We ran DFT-r2SCAN on PdAg₂Al₆ (Immm) (remark: metallic, and in good metals electrons carry most of the heat) and found that its Pugh's ductility index (B/G) is 2.87, its longitudinal sound velocity is 5.45 km/s, its speed of sound (transverse waves) is 2.66 km/s, its vm is 2.99 km/s, its Debye temperature (ΘD) is 340 K and its κL,min is 0.87 W m-1 K-1.
When Cs3UCl6 (P21/c) is calculated with DFT-HSE06, the calculated minimum vertical gap between the valence and conduction bands is 2.94 eV.
When Mg₂Te₂O₇ (Cm) is calculated with r²SCAN shifted to the HSE06 gap, the direct absorption edge (α = 1 μm⁻¹) is 4.72 eV, the calculated absorption threshold measured from the band-gap energy is 0.23 eV, the direct absorption edge (α = 10 μm⁻¹) is 4.84 eV, the direct contribution to the absorption coefficient at 589 nm is 0.00 per μm and the maximum theoretical PV efficiency for a 0.5-micrometer-thick absorber (direct absorption only) is 0.0 %.
When Mg₂NbIr₂ (Cmmm) is calculated with DFT-r2SCAN, the maximum ρλ over the transport axes is 12.4 ×10⁻¹⁶ Ω m².
When Y₃Ag₂Ga (P4/mmm) is calculated with DFT-r2SCAN, the cell volume per atom is 23.5 Å3/atom.
When Ca₂Mg₅Ag₃ (Cmc2₁) is calculated with DFT-r2SCAN, the mean Bader atomic volume of calcium is 15.8 Å^3, the mean Bader atomic volume of magnesium is 12.2 Å^3 and the mean Bader atomic volume of silver is 47.3 Å^3.
When Ba₂AuP (Fm3̄m) is calculated with r²SCAN+rVV10, the elastic stiffness constant C11 is 87.3 GPa, the elastic stiffness constant C12 is 22.2 GPa and the elastic stiffness constant C44 is 21.3 GPa.
When ordered Mg₀.₅Cd₀.₅Te (I4̄2d) is calculated with DFT-HSE06, the calculated minimum vertical gap between the valence and conduction bands is 2.45 eV, the calculated electronic band gap Eg with SOC included is 2.16 eV and the calculated Eg^dir (with SOC) is 2.16 eV.
When ordered K₀.₅Na₀.₅TlCl₄ (I4̄) is calculated with r²SCAN+rVV10, the potassium electric field gradient (Vzz) is 0.051 ×10²¹ V/m², the K-site field-gradient asymmetry parameter is 0.00, the magnitude of the K quadrupole coupling constant is 0.075 MHz, the maximum potassium nuclear quadrupole resonance (NQR) frequency is 0.038 MHz, the sodium electric field gradient (Vzz) is 0.167 ×10²¹ V/m² and the Na-site field-gradient asymmetry parameter is 0.00.
When manganese(III) hydrogen diphosphate (P2₁/c) is calculated with r²SCAN+U, the electron effective mass along the c axis is 25 mₑ.
We ran r²SCAN+rVV10 on NH4(HF)3F (R3c) and found that its mean Bader atomic volume of nitrogen is 14.5 Å^3, its mean Bader atomic volume of hydrogen is 1.8 Å^3 and its mean Bader atomic volume of fluorine is 17.4 Å^3.
When BaVSe₃ (P2₁/m) is calculated with r²SCAN+rVV10, the formation energy is -1.46 eV/atom.